Computed values

1. LaCuPCl (R-3m, no. 166): r2SCAN+rVV10 shifted to the HSE06 gap computed absorption threshold measured from the band-gap energy 0.38 eV, direct optical absorption onset E_onset at 10 μm⁻¹ 2.18 eV, linear absorption coefficient (direct transitions, 589 nm) 8.3 per μm, limiting efficiency of a 0.5-micrometre-thick solar cell based on the direct absorption spectrum 19.8 %
2. K3Pt2O4 (Cmcm, no. 63): DFT (r2SCAN) shear modulus μ 17.9 GPa, elastic modulus (E) 47.3 GPa, Poisson coefficient 0.32, calculated density 5.86 g cm⁻³, bulk modulus under hydrostatic loading 43.4 GPa, universal elastic anisotropy (AU) 1.4
3. MgNiGa4 (Cmcm, no. 63): DFT (r2SCAN) shortest Ni–Ga distance 2.38 Å, nearest-neighbour spacing d(Ga–Ga) 2.64 Å, shortest Mg–Ni distance 2.74 Å
4. AgTlAt2 (I4/mcm, no. 140): r2SCAN+rVV10 effective mass of holes in the a–b plane 1.1 m_0, effective mass of holes in the c direction 0.60 m_0
5. C20H20F6O4PS12 (P-1, no. 2): r2SCAN+rVV10 occupation n_2p per C atom 2.5, occupied C 2p band center relative to the Fermi level -6.65 eV, occupation n_1s per H atom 0.6, occupied H 1s band center relative to the Fermi level -6.79 eV, occupation n_3p per P atom 0.8, occupied P 3p band center relative to the Fermi level -9.47 eV
6. C4H20N18O2 (P-1, no. 2): r2SCAN+rVV10 me* (13° from [100]) 2.2 m_0, effective mass of electrons (13° from the normal to the a–c plane) 4.9 m_0
7. Cr2RuPt9 (P4/mmm, no. 123): DFT (r2SCAN) magnetization M 0.23 Bohr magnetons per atom
8. PtAuZn4 (C2/m, no. 12): DFT (r2SCAN) unscreened Drude plasma energy 7.60 eV, lowest of the three principal unscreened plasma energies 6.27 eV, ħω of the lowest plasmon 10.85 eV, localized surface plasmon resonance quality factor −ε1/ε2 at 633 nm 1.1, solar absorptance of an opaque sample 22 %, fraction of daylight transmitted by a 10-nm-thick film 28 %
9. CsSrGaF6 (P312, no. 149): r2SCAN + SOC spin-orbit-induced spin splitting in the valence band 0.00 meV, conduction-electron spin splitting 0.00 meV
10. MgTi4Ni5 (P4/mmm, no. 123): DFT (r2SCAN) interband ε2 averaged over 800–2500 nm 27
11. K2CuIn3Se6 (C2/c): r2SCAN+rVV10 Vzz(Cu) 0.68 ×10²¹ V/m², Cu quadrupolar asymmetry parameter ηQ 0.75, size of the Cu NMR quadrupolar coupling CQ 3.60 MHz, highest nuclear quadrupole resonance frequency of copper 1.96 MHz
12. RbTl2U3S8 (R3m, no. 160): r2SCAN+rVV10 V/N 31.5 Å³ per atom
13. magnesium tetraphosphide (P41212, no. 92): DFT (r2SCAN) enthalpy of formation -0.40 eV per atom
14. V3W4Mo4 (C2/m): DFT (r2SCAN) elastic stiffness C11 414 GPa, elastic stiffness C12 188 GPa, elastic stiffness C13 207 GPa, elastic stiffness C22 419 GPa, elastic stiffness C23 203 GPa, elastic stiffness C33 407 GPa
15. RbVBrCl4 (C2/m, no. 12): r2SCAN+U+rVV10 magnetization 0.050 T
16. SmCr2Si2 (I4/mmm, no. 139): DFT (r2SCAN) largest local spin moment inside an atomic sphere, neglecting 4f moments 2.98 Bohr magnetons
17. tin monophosphide (P-3m1, no. 164): r2SCAN+rVV10 V/N 24.9 Å³ per atom
18. Tm3Ni13B2 (P6/mmm): DFT (r2SCAN) occupation n_5d per Tm atom 2.3, occupied Tm 5d band center relative to the Fermi level -3.00 eV, occupation n_3d per Ni atom 8.8, occupied Ni 3d band center relative to the Fermi level -2.11 eV, occupation n_2p per B atom 2.7, occupied B 2p band center relative to the Fermi level -4.58 eV
19. CaMgPt2Al2 (P-3m1, no. 164): DFT (r2SCAN) ρλ along the worst axis 18.2 ×10⁻¹⁶ Ω m²
20. AgCrS2 (P63/mmc): DFT (r2SCAN) bulk modulus 77 GPa
21. K3LiPb3O8 (R-3m, no. 166): DFT (r2SCAN) elastic stiffness C11 149 GPa, elastic stiffness C12 55.2 GPa, elastic stiffness C13 32.9 GPa, elastic stiffness C33 111 GPa, elastic stiffness C44 28.0 GPa, elastic stiffness C14 -6.2 GPa
22. Cs2Au2P2S6 (C2/m, no. 12): r2SCAN+rVV10 occupied S 3p band centre relative to the VBM -2.48 eV
23. Ca2ScZrBi4 (P2/m): r2SCAN+rVV10 wavelength of the dip in reflectivity 480 nm, reflectance at the dip 33 %
24. SrHClF2 (P21/m, no. 11): DFT (r2SCAN) electron effective mass 0.49 m_0